DFT results

Within HSE06, neutral Hᵢ in La₆CO₅ (C2/m) (36-atom host supercell) is found to have a mean density of states in a window of roughly ±0.4 eV centred on EF of 0.274 states/eV per atom.

Neutral V_Pt (12-fold site) in MgPt₅Ga (P4/mmm) (28-atom host supercell) was studied in HSE06, where its mean density of states in a window of roughly ±0.4 eV centred on EF equals 0.445 states/eV per atom.

Within HSE12, Au_Ni (next to 6 Al and 6 Ni) in Ni₅Al₃ (Cmmm) (1 out of 20) is found to have a mean density of states in a window of roughly ±0.4 eV centred on EF of 0.278 states/eV per atom.

Within TASK, FeCo₂NiSe₆ (R3) is found to have a mean density of states in a window of roughly ±0.4 eV centred on EF of 0.546 states/eV per atom.

Within r2SCAN+SOC, neutral Ag_Sc in ScPdAuAg (I4̄m2) (32-atom host supercell) is found to have a mean density of states in a window of roughly ±0.4 eV centred on EF of 0.398 states/eV per atom.

Within PBEsol, Fe_Re (11-fold site) in Re₃P₄ (P1̄) (1 out of 15) is found to have a mean density of states in a window of roughly ±0.4 eV centred on EF of 0.420 states/eV per atom.

Ti₄CrN₅ (R3̄m) was studied in HSE06, where its mean density of states in a window of roughly ±0.4 eV centred on EF equals 0.271 states/eV per atom, its DOS spin polarization near EF equals -11.80 % and its highest spin moment of any atom equals 2.527 μB.

Cd substituting for Sb in Au5AgSb (P4/mmm) (1 in 4) was studied in HSE12, where its mean density of states in a window of roughly ±0.4 eV centred on EF equals 0.273 states/eV per atom.

Au6ZnCu (P4/mmm) was studied in PBEsol, where its mean density of states in a window of roughly ±0.4 eV centred on EF equals 0.317 states/eV per atom and its mixing energy relative to Au₃Cu and Au₃Zn in the Pm3̄m structure equals -2.009 meV atom⁻¹.

Within r2SCAN+SOC, Nb_V (15-fold site) in V₃C (Cmcm) (1 out of 18) is found to have a mean density of states in a window of roughly ±0.4 eV centred on EF of 0.518 states/eV per atom.

Au4CuSn3 (P-6m2) was studied in HSE06, where its mean density of states in a window of roughly ±0.4 eV centred on EF equals 0.337 states/eV per atom.

Within r2SCAN-L, Mo2CrPtN (P4/mmm) (remark: doubtful) is found to have a mean density of states in a window of roughly ±0.4 eV centred on EF of 0.839 states/eV per atom, a DOS spin polarization near EF of 0.35 % and a highest spin moment of any atom of 2.060 μB.

Neutral Gaᵢ in YPdGa₂Al₄ (P4/mmm) (32-atom host supercell) was studied in LDA, where its mean density of states in a window of roughly ±0.4 eV centred on EF equals 0.259 states/eV per atom.

CaZn (Cmcm) was studied in PBEsol, where its mean density of states in a window of roughly ±0.4 eV centred on EF equals 0.775 states/eV per atom.

Y₂Fe₃Si (P6₃/mmc) was studied in TM, where its mean density of states in a window of roughly ±0.4 eV centred on EF equals 0.837 states/eV per atom, its DOS spin polarization near EF equals -25.84 % and its highest spin moment of any atom equals 1.659 μB.

In substituting for Sn in PdNi2Sn (P4/mmm) (12.5% In) was studied in LDA (VWN), where its mean density of states in a window of roughly ±0.4 eV centred on EF equals 0.881 states/eV per atom.

Ti_V (site 1 of 2) in V₃Mo₅ (P4/mmm) (1 out of 12) was studied in PBEsol, where its mean density of states in a window of roughly ±0.4 eV centred on EF equals 0.642 states/eV per atom.

Fe substituting for Ir in LaIrNi2 (R3m) (1 in 8) was studied in SOGGA, where its mean density of states in a window of roughly ±0.4 eV centred on EF equals 0.895 states/eV per atom, its DOS spin polarization near EF equals -4.11 %, its net spin magnetisation per cell equals 2.863 μB and its highest spin moment of any atom equals 2.394 μB.

La₂AuAl₆Ge₄ (R3̄m) was studied in r2SCAN+SOC, where its mean density of states in a window of roughly ±0.4 eV centred on EF equals 0.264 states/eV per atom.

I substituting for Se (site 2 of 3) in TaWSSe3 (P-3m1) (1 in 18) was studied in optB86b-vdW, where its mean density of states in a window of roughly ±0.4 eV centred on EF equals 0.332 states/eV per atom.

Within PBEsol, Hf substituting for Zr in ScZrP2 (R-3m) (1 in 7) is found to have a mean density of states in a window of roughly ±0.4 eV centred on EF of 0.354 states/eV per atom.

Within PBEsol, Li_Zn (site 3 of 3) in Sc₄AuZn₃ (P4/mmm) (1 out of 12) is found to have a mean density of states in a window of roughly ±0.4 eV centred on EF of 0.825 states/eV per atom.

Neutral V_O in BaCuO₂ (P3₁21) (36-atom host supercell) was studied in PBEsol, where its mean density of states in a window of roughly ±0.4 eV centred on EF equals 0.576 states/eV per atom.

Within r2SCAN+D3(BJ)-ATM, neutral Oᵢ in Rh₃Cu (C2/m) (32-atom host supercell) is found to have a mean density of states in a window of roughly ±0.4 eV centred on EF of 1.228 states/eV per atom.